- IrSiP (space group Pmn21): r2SCAN enthalpy of formation -0.64 eV atom⁻¹
- Sc2VC2 (space group P-3m1): r2SCAN enthalpy of formation -0.56 eV atom⁻¹
- BaVO6As (space group P21/c): r2SCAN enthalpy of formation -2.39 eV atom⁻¹
- In16Ba24P31Cl (space group P1): r2SCAN net magnetic moment μ 0.00 μB/atom
- Ca4MgIr2ICl (space group I4/mcm): r2SCAN enthalpy of formation -0.99 eV atom⁻¹
- LuPb5KO12 (space group C2/m): HSE06 calculated bandgap 1.87 eV
- La13Cs11N2Se3S20 (space group Pm): r2SCAN G-modulus 21 GPa, Young's modulus 53 GPa
- AlZnAsS (space group R3m): HSE06+D3 calculated minimum vertical gap between the valence and conduction bands 2.34 eV, bandgap calculated with spin–orbit coupling (SOC) 2.24 eV, ρ_calc 4.00 g/cc, energy above the convex hull of competing phases 3 meV atom⁻¹
- Hf11Nb5N16 (space group I4mm): PBEsol net magnetic moment μ 0.00 μB/atom
- Al5CuO8 (space group F-43m): r2SCAN mean atomic volume 9.2 Å³ per atom
- Ge3Sb2O9 (space group P63/m): HSE06 calculated minimum vertical gap between the valence and conduction bands 4.85 eV
- Cu2Pd8Mn (space group C2/m): r2SCAN net magnetic moment μ 0.00 μB/atom
- Pd6SiAs(110) (space group Pmc21): r2SCAN work function 4.80 eV
- PbCoWTa (space group P4/nmm): r2SCAN calculated bandgap 0.00 eV
- Li2Al2VO5 (space group C2/m): r2SCAN+U G-modulus 113 GPa, Young's modulus 276 GPa
- W24AsN47(10-1) (space group P1): r2SCAN (remark: may be polar) E_surf 1.49 J/m²
- NbLiO2 (space group P-6m2): r2SCAN enthalpy of formation -2.59 eV atom⁻¹
- ordered BeGe0.5Si0.5P2 (space group I-4): HSE06 calculated minimum vertical gap between the valence and conduction bands 1.93 eV, bandgap calculated with spin–orbit coupling (SOC) 1.55 eV
- CuNiCe (space group Pnma): PBEsol enthalpy of formation -0.22 eV atom⁻¹
- Al2GaCsAs2Te2 (space group R3m): HSE06+D3 net magnetic moment μ 0.00 μB/atom
- Be2GeSiN4 (space group Pc), (010) surface: r2SCAN E_surf 2.28 J/m²
- Au4Zr12C9Sb6 (space group P-31m): r2SCAN calculated bandgap 0.00 eV
- In2AuPdRh (space group Pmc21): r2SCAN+rVV10 enthalpy of formation -0.42 eV atom⁻¹
- Ag3Al5S9 (space group P1), no spin: r2SCAN+rVV10 ρ_calc 3.44 g/cc, cohesive energy 4.23 eV atom⁻¹